First-principles data

SOGGA11 gives Sc3As2S in Immm a formation enthalpy of -1.77 eV atom⁻¹.
AM05 gives Sn3SiO8 in R-3 (remark: doubtful: it includes the strain energy of another functional's geometry) a formation enthalpy of -1.69 eV atom⁻¹.
DFT (LDA) predicts that CsCuC$_2$ in P4/mmm has a formation enthalpy of 0.41 eV atom⁻¹.
PET-OMAD-S (machine-learned potential) gives Mg$_2$ScPd$_2$ in C2/m a formation enthalpy of -0.61 eV atom⁻¹.
DFT-r2SCAN gives TaTiW$_2$ in P2/m a formation enthalpy of -0.02 eV atom⁻¹.
DFT-r2SCAN gives YAuO2 in R-3m a formation enthalpy of -2.50 eV atom⁻¹.
MACE-MPA-0 (machine-learned potential) gives Sr$_4$SnTe$_5$ in I4/mmm a formation enthalpy of -1.46 eV atom⁻¹.
PET-MAD-S 1.6 (machine-learned potential) gives Au$_2$CuAg$_2$Sn in R3m a formation enthalpy of 0.14 eV atom⁻¹.
DFT-PBEsol predicts that SnGeSi in P3m1 has a formation enthalpy of 0.11 eV atom⁻¹.
DFT-HSE06 gives WRuRhPt in Pmmm (remark: doubtful: it includes the strain energy of another functional's geometry) a formation enthalpy of -0.24 eV atom⁻¹.
SCAN predicts that Sr$_2$Sb$_2$O$_5$ in C2/m (remark: doubtful: it includes the strain energy of another functional's geometry) has a formation enthalpy of -2.10 eV atom⁻¹.
rMS-RPBEl predicts that ordered Hf$_{0.2}$Zr$_{0.8}$S$_2$ in C2/m (remark: doubtful: it includes the strain energy of another functional's geometry) has a formation enthalpy of -1.51 eV atom⁻¹.
DFT-r2SCAN predicts that CaCuZn in Imma has a formation enthalpy of -0.17 eV atom⁻¹.
DFT-r2SCAN predicts that La$_2$AuAl$_7$ in P4mm has a formation enthalpy of -0.56 eV atom⁻¹.
DFT-r2SCAN gives Mg$_3$ZnSe$_2$Te$_2$ in Amm2 a formation enthalpy of -1.09 eV atom⁻¹.
SevenNet-0 (machine-learned potential) predicts that AuAs$_3$O$_8$ in C2/m has a formation enthalpy of -0.94 eV atom⁻¹.
BLYP gives BaScSiF in P4/nmm (remark: doubtful: it includes the strain energy of another functional's geometry) a formation enthalpy of -1.85 eV atom⁻¹.
WC gives InSnSb in P6$_3$mc a formation enthalpy of -0.01 eV atom⁻¹.
SG4 gives Ca$_2$Zn$_2$SiGe in P-6m2 a formation enthalpy of -0.50 eV atom⁻¹.
DFT (LDA) gives CaMgGe in P6$_3$/mmc a formation enthalpy of -0.51 eV atom⁻¹.
PET-OMat-S (machine-learned potential) gives Zr$_8$CuAgGa$_2$ in P422 a formation enthalpy of -0.24 eV atom⁻¹.
WC predicts that La$_2$O in P6$_3$mc (remark: doubtful: it includes the strain energy of another functional's geometry) has a formation enthalpy of -1.80 eV atom⁻¹.
DFT-r2SCAN predicts that YNiSiN in P4/nmm has a formation enthalpy of -1.28 eV atom⁻¹.
r2SCAN-L predicts that Ag$_4$Au$_2$TaNbS$_8$ in P-4m2 has a formation enthalpy of -0.50 eV atom⁻¹.